{"formula": "tetragonal CeTh3S8", "sg": "I4/mmm, tetragonal", "xc": "r²SCAN", "volume per atom [A^3/atom]": 24.5}
{"formula": "BaTeSe", "sg": "C2", "xc": "r²SCAN+rVV10", "volume per atom [A^3/atom]": 36.8}